DFT results

InGaZnO$_4$ (amorphous, low density, 5.53 g/cm³), O atom (bonded to 2 In and 1 Ga at 1.83 to 2.15 Å), undefected host, quenched structure no. 8
functional: LAK on r²SCAN geometries
remark: such values missed their lab check; a learned potential made the glass
C_Q (e²qQ/h) of ¹⁷O: 3.90 MHz